Simulation summary

compound; space group; theory; shear modulus [GPa]; Young's modulus [GPa]
CsRbSi4O9; No. 173; r²SCAN; 73; 176
Y2Hf3N6; No. 12; r²SCAN; 128; 312
Gd7Cu16ZnO32; No. 1; r2SCAN+U; 64; 169
NaTlTa2O7; No. 74; r2SCAN+rVV10; 94; 234
Si5O4Se6; No. 20; r²SCAN; 15; 28
Ni2CuAl; No. 164; r²SCAN; 85; 221
Rh2TlAl; No. 123; r²SCAN; 58; 156
Ni6Sn2Si; No. 189; r²SCAN; 46; 125
MgMnMo3O8; P63mc; r2SCAN+U; 71; 187
Cs3TlCl4; P4/mmm; r2SCAN+rVV10; 13; 33
AlNbMoO6; Cmmm; r2SCAN+rVV10; 121; 313
Cs7SbTe2; No. 10; r2SCAN+rVV10; 5; 12